The reaction Si-C + CH3OH → Si-OCH3 + H-C of one molecule with one Si-C bond in hybrid organosilica glass (SiCOH) with CH2 substituted for one in four bridging oxygens (simulation cell Si32C16O48H32) (one site picked for a low-lying TS, d(Si–C) = 1.86 Å, attacked Si bound to 3 O + 1 C, leaving C to 2 H + 2 Si, ∠Si–C–X = 110°, 110°, 112°) was studied in r²SCAN+rVV10 (remark: barely checked against measurements; the glass is a bond-switching model; probably about 0.2 eV too low, to judge by coupled cluster on molecules), where its transition-state energy (relative to the free gas and the empty glass) equals 1.23 eV and its activation barrier (from the molecule's lowest state beside the bond) equals 1.75 eV. Yttrium at the titanium position in rutile TiO2 (P42/mnm) (total magnetic moment 1 μB for q = 0 and 0 μB for q = -1) was studied in DD-r²SCAN (remark: depends on the cell's size; from an extrapolated curve; such values missed their lab check), where its relaxation energy (charge 0, from the geometry of charge -1) equals 1.12 eV and its Huang Rhys factor (charge 0, from the geometry of charge -1) equals 29. Within r²SCAN, Co (Fm-3m) (under (111)[1-10] shear, all other stress components relaxed) is found to have a true shear stress (at 1.4% shear strain) of 1.04 GPa, a true shear stress (at 3.5% shear strain) of 2.57 GPa, a true shear stress (at 7% shear strain) of 4.57 GPa, a true shear stress (at 8.8% shear strain) of 5.27 GPa, a true shear stress (at 10.5% shear strain) of 5.67 GPa and a true shear stress (at 11.4% shear strain) of 5.65 GPa. Within r²SCAN+rVV10 with PBEsol's Born charges and ε∞, NaTaO3 perovskite (epitaxial (001) film, +2% misfit strain, single-domain P1 phase, pseudocubic frame with a ≤ b, at 0 K and constant strain) (remark: this method missed its lab check; the cell is polar, so this may be a frozen ferroelectric's response; its force constants are noisier than usual; r2SCAN+rVV10 missed a lab check of how strain shifts anatase's soft mode; the soft mode is very sensitive to the pseudopotentials) is found to have a polarization induced by 1 MV/cm (normal to the film, in the softer sense) of 6.53 μC/cm² and an energy density stored at 1 MV/cm (normal to the film, in the softer sense) of 3.29 J/cm³. gaseous WCl4(OiPr)2 (name: tetrachlorodiisopropoxotungsten) was studied in binary-encounter-Bethe (BEB) theory on G0W0 levels//ωB97X-D3(BJ) (remark: not checked against measurements), where its total electron-impact ionization cross section at 100 eV equals 38.5 Å², its total electron-impact ionization cross section at 200 eV equals 30.4 Å², its total electron-impact ionization cross section at 500 eV equals 17.8 Å² and its total electron-impact ionization cross section at 1000 eV equals 10.7 Å². Within r²SCAN, a Hf atom (bonded to 6 O at 1.99 to 2.27 Å; 3.4 Å from the defect's centre; 3.5 Å into the monoclinic HfO2(010) from the electrode's outer plane) at La on Hf's site (2.8 Å into the monoclinic HfO2(010) from the electrode's outer plane) in a stack of TiN(001)/monoclinic HfO2(010)/TiN(001) capacitor with excess oxygen (3.7 atoms/nm²) (remark: one small model of the interface) is found to have a Bader charge of Hf (ground state) of 2.65 e and a gain of electrons on the atom with a core hole (in the bands within about 1 eV of the Fermi level) of 0.24. HfO2, tetragonal, S.G. P42/nmc, cation sites 6.25% Al and 3.12% W (cell and ions relaxed to zero stress, single Hf29Al2WO64 SQS cell) was studied in PBEsol (remark: not checked against measurements; the tetragonal cell is distorted, and is tetragonal only on average), where its shortest edge of the pseudocubic cell equals 5.033 Å, its middle edge of the pseudocubic cell equals 5.056 Å and its longest edge of the pseudocubic cell equals 5.206 Å. Within HSE06, a vanadium interstitial defect in zinc-blende SiGe (F-43m) (an ordered alloy, charge 0, spin 1/2, about C3v symmetry, nucleus: Ge with 4 Si at 2.40 to 2.48 Å and 1 V at 2.78 Å, 2.78 Å from the atom with the most spin, mean of 3 alike) (remark: the ground state is unsure) is found to have a net spin on the atom (in its Voronoi cell) of 0.025 electrons, a net s spin on the atom (in its PAW sphere) of 0.001 electrons, a net p spin on the atom (in its PAW sphere) of 0.020 electrons and a net d spin on the atom (in its PAW sphere) of -0.003 electrons. rutile TiO2 with 1 Ga for Ti and 1 P for Ti in 16 formula units (lowest arrangement found, stress-free, space group P1, the ideal rutile cell's axes a ≤ b) was studied in LDA (remark: the same calculation in r2SCAN+rVV10 missed its lab check; the rutile cell can't hold a distortion that may lower it; the cell is polar, so this may be a frozen ferroelectric's response; undoped rutile TiO2 comes out much too soft), where its soft-mode frequency along a equals 76 cm-1, its soft-mode frequency along b equals 79 cm-1, its soft-mode frequency along c equals 76 cm-1, its soft-mode share of the ionic permittivity along a equals 0.19, its soft-mode share of the ionic permittivity along b equals 0.20 and its soft-mode share of the ionic permittivity along c equals 0.21. Na on Al's site in wurtzite AlN (P63mc) (charge 0, spin 1, about Cs symmetry, nucleus: N with 3 Al at 1.82 to 1.84 Å and 1 Na at 2.20 Å, 3.55 Å from the atom with the most spin) was studied in HSE06, where its principal ¹⁴N hyperfine value (smallest in size) equals 0.08 MHz, its principal ¹⁴N hyperfine value (middle in size) equals -0.24 MHz, its principal ¹⁴N hyperfine value (largest in size) equals 4.76 MHz and its core-polarization part of the isotropic ¹⁴N hyperfine coupling equals -1.69 MHz. Within PBEsol, S diffusion along the coincidence interface of Cu(111) with Al-terminated wurtzite AlN(0001) (matched at 13:9 surface cells, rotated by 13.9°, AlN strained by -2.2% and -2.2%) (remark: the same calculation in r2SCAN missed its lab check; an idealized interface) is found to have a migration barrier of the pair of substitutional S and a vacancy on Cu sites (along [-101]) of 1.27 eV, a migration barrier of the pair of substitutional S and a vacancy on Cu sites (along [1-21]) of 1.27 eV, a migration barrier of the S interstitial or interstitialcy (along [-101]) of 0.58 eV and a migration barrier of the S interstitial or interstitialcy (along [1-21]) of 0.58 eV. Within r²SCAN, an O atom (bonded to 2 In and 1 Zn; 2.96 Å from the defect) at an O vacancy (charge +2; the missing O was bonded to 3 In and 1 Zn; nearest metals Zn at 2.0 Å, In at 2.2 Å, In at 2.6 Å, Zn at 2.8 Å and In at 3.2 Å) in amorphous In-Ga-Zn-O (In:Ga:Zn = 2:1:2) (remark: not checked against measurements; a learned potential made the glass; without the cell's charged background, about 0.2 eV higher per unit of positive charge; with the core hole its sign may differ) is found to have an initial-state O 1s binding-energy shift (relative to its element's mean in the defect-free film) of -0.02 eV and an initial-state O 1s binding-energy shift (relative to the same atom without the defect) of 0.28 eV. Within HSE06, F on O's site in amorphous In-Ga-Zn oxide (In:Ga:Zn = 3:1:1) (at an O site originally bonded to In at 2.12 Å, In at 2.24 Å, In at 2.34 Å, In at 2.37 Å) (remark: a learned potential made the glass; not checked against measurements; one site in one model; includes a lasting rearrangement of the glass) is found to have a Fermi level, counted upwards from the conduction band minimum, at which the ion takes two electrons and parts into a neutral O vacancy and a distant ion (charge +1) of 0.89 eV. an M-phase (P21/c) HfO2 (001) film with 6 layers of metal ions and vacuum on both sides (2×1 cell, bare, 2 Lu on Hf sites and 1 O vacancy per 53 Å² cell, dopants in the outermost cation layer) was studied in r²SCAN+rVV10 (remark: not checked against measurements), where its solution energy (taking up bixbyite Lu2O3 and giving off monoclinic HfO2) equals -0.104 eV per Lu and its change on doping in the vacuum-level step (face near the dopants minus far face) equals -0.41 eV. Re segregated at the Σ5 (210)[001] symmetric tilt grain boundary in bcc W (most stable site, solute coverage of 1 atom per 0.90 nm²) was studied in r²SCAN, where its shortest Re-W distance from the solute equals 2.50 Å, its Bader charge of the Re solute equals -0.73 e and its Voronoi volume of the Re solute equals 15.8 Å³. Within RPBE//rev-vdW-DF2, CH3CH2I* dissociation to CH2CH2I* + H* on (CH3)3CN/Mo(110) with 2.9 (CH3)3CN species/nm² (periodic surface cell of 1.75 square nanometres) (remark: the barrier may be too high, as the path starts above the reactants' lowest state; the path may rise further; any barrier to entering the layer is left out; only an estimate, as no saddle converged; further bonds break past the saddle) is found to have an energy of the transition state relative to the gas-phase reactant of 1.69 eV.